Relaxed structures from a DFT study of In on Ga's site next to Zn on Ga's site in Ga2O3 (C2/m); on the Ga site with 4 O at a mean 1.84 Å and the Ga site with 6 O at a mean 2.00 Å

They can include metastable forms, forms that only their symmetry keeps from distorting, and reference structures, such as a clean host or a free molecule. Many lattices were held, and may come from another functional. Learned potentials proposed many of the starting structures, and made any amorphous part.

A supercell with the defect (66 Ga, 1 In, 102 O and 1 Zn atoms, net moment 1 μB), relaxed in HSE06:
170
Lattice="-3.3507 -4.5598 -11.2842 -1.3888 -12.1593 5.641 -10.8679 6.0797 -5.6454" pbc="T T T"
Ga -13.508 -1.52 -15.253
Ga -13.524 1.522 -15.252
O -13.012 -4.584 -13.507
O -13.03 -1.521 -13.496
O -13.013 1.545 -13.499
Ga -10.186 -3.05 -12.95
Ga -10.18 -0.01 -12.946
O -9.191 -4.569 -12.665
O -9.197 -1.533 -12.658
Ga -13.4 -3.054 -12.352
Ga -13.407 -6.085 -12.343
Ga -13.395 0.012 -12.347
O -11.51 -6.098 -11.656
O -5.386 -4.552 -11.677
O -11.523 -3.045 -11.656
O -11.52 0.001 -11.651
O -13.572 -7.609 -10.932
O -7.423 -6.098 -10.916
O -13.562 -4.582 -10.928
O -7.446 -3.051 -10.927
O -13.571 -1.522 -10.93
Ga -5.525 -6.001 -10.321
Ga -11.696 -4.554 -10.254
Ga -11.701 -10.657 -10.243
Ga -11.683 -7.602 -10.247
Ga -5.552 -3.011 -10.234
Ga -11.695 -1.519 -10.249
Ga -11.695 1.521 -10.24
O -9.763 -7.603 -9.881
O -3.653 -6.091 -9.898
O -9.787 -4.539 -9.949
O -9.782 -1.514 -9.919
O -9.793 1.509 -9.903
Ga -8.802 -9.157 -9.66
Ga -8.804 -6.049 -9.664
Ga -8.791 -3.029 -9.63
Ga -8.787 0 -9.628
O -12.034 -12.171 -9.076
O -12.043 -9.134 -9.111
O -5.84 -7.597 -9.072
O -12.042 -6.071 -9.11
O -5.873 -4.544 -9.105
O -12.033 -3.036 -9.086
O -5.899 -1.503 -9.083
O -12.043 0 -9.088
O -12.018 3.049 -9.078
O -8.333 -12.194 -7.853
O -8.255 -9.25 -7.925
O -8.256 -5.952 -7.929
O -8.331 -3.006 -7.86
O -8.334 0.012 -7.852
Ga -5.441 -13.682 -7.305
Ga -5.434 -10.64 -7.313
Ga -11.636 -9.152 -7.331
Ga -11.631 -6.052 -7.332
Ga -5.433 -4.558 -7.316
Ga -11.569 -3.038 -7.314
Ga -5.442 -1.509 -7.309
Ga -11.558 -0.004 -7.331
Ga -11.56 3.04 -7.312
O -10.719 -7.603 -7.065
Zn -5.353 -7.598 -7.112
O -4.447 -12.174 -7.032
O -10.589 -10.639 -7.031
O -4.381 -9.203 -7.028
O -4.378 -5.994 -7.024
O -10.587 -4.564 -7.036
O -4.452 -3.021 -7.029
O -10.582 -1.519 -7.023
O -10.588 1.517 -7.006
O -10.584 4.561 -7.008
Ga -8.674 -13.696 -6.689
Ga -8.663 -10.686 -6.686
In -8.678 -7.599 -6.697
Ga -8.66 -4.512 -6.691
Ga -2.554 -3.037 -6.684
Ga -8.67 -1.502 -6.692
Ga -8.671 1.52 -6.683
O -6.778 -13.691 -6.006
O -6.77 -10.666 -6.006
O -12.923 -9.124 -5.995
O -12.925 -6.063 -6.001
O -6.768 -4.534 -6.01
O -6.779 -1.505 -6.012
O -6.78 1.521 -6.003
O -6.748 -7.599 -5.823
O -8.838 -12.183 -5.283
O -2.697 -4.54 -5.269
O -8.834 -3.015 -5.288
O -2.704 -1.514 -5.278
O -8.842 0.009 -5.281
O -8.838 3.035 -5.275
O -8.841 -9.235 -5.23
O -8.84 -5.963 -5.232
Ga -6.931 -12.148 -4.604
Ga -13.065 -7.601 -4.61
Ga -6.93 -3.044 -4.612
Ga -6.943 -0.004 -4.6
Ga -6.949 3.033 -4.588
Ga -6.942 -9.111 -4.546
Ga -6.941 -6.087 -4.548
O -5.027 -15.198 -4.274
O -5.021 -12.167 -4.27
O -11.143 -7.596 -4.287
O -11.178 -4.543 -4.268
O -5.023 -3.037 -4.268
O -11.162 -1.518 -4.282
O -5.031 -0.002 -4.269
O -11.171 1.531 -4.261
O -5.023 -9.129 -4.241
O -5.024 -6.079 -4.235
Ga -4.033 -13.683 -3.978
Ga -4.032 -10.647 -3.986
Ga -10.192 -9.136 -3.963
Ga -4.036 -7.605 -3.99
Ga -10.188 -6.057 -3.964
Ga -4.038 -4.559 -3.984
Ga -10.169 -3.035 -3.987
Ga -4.04 -1.519 -3.983
Ga -10.175 -0.002 -3.975
O -7.275 -1.528 -3.45
O -7.27 -10.648 -3.423
O -7.334 -7.598 -3.368
O -7.264 -4.546 -3.429
O -7.284 1.511 -3.44
O -3.572 -13.677 -2.204
O -3.576 -10.647 -2.207
O -9.737 -9.121 -2.193
O -3.58 -7.608 -2.211
O -9.731 -6.077 -2.195
O -3.581 -4.557 -2.203
O -9.707 -3.046 -2.216
O -3.583 -1.521 -2.206
O -3.587 1.514 -2.214
Ga -6.824 -10.636 -1.651
Ga -6.823 -4.555 -1.658
Ga -6.834 -1.527 -1.677
Ga -6.826 -7.597 -1.624
O -5.838 -12.156 -1.367
O -5.836 -9.118 -1.356
O -5.832 -6.073 -1.357
O -11.968 -4.559 -1.379
O -5.835 -3.037 -1.353
Ga -3.925 -9.125 -1.056
Ga -3.926 -6.095 -1.075
Ga -3.925 -3.041 -1.056
Ga -3.934 0.007 -1.07
Ga -3.937 -12.16 -1.046
Ga -10.061 -7.599 -1.044
Ga -10.058 -4.555 -1.046
O -2.039 -9.117 -0.366
O -2.037 -6.087 -0.391
O -8.165 -4.565 -0.369
O -2.026 -3.038 -0.357
O -8.179 -7.606 -0.35
O -4.1 -10.633 0.362
O -4.091 -7.594 0.359
O -10.236 -6.092 0.362
O -4.071 -4.537 0.372
Ga -2.214 -10.64 1.044
Ga -2.177 -4.636 0.966
Ga -2.207 -7.624 1.051
O -6.437 -6.107 1.343
O -6.427 -9.124 1.369
Ga -5.438 -10.64 1.654
Ga -5.431 -7.611 1.659
O -2.542 -12.165 2.197
O -2.563 -9.129 2.208
O -2.526 -6.093 2.182
Ga -2.074 -12.156 3.96
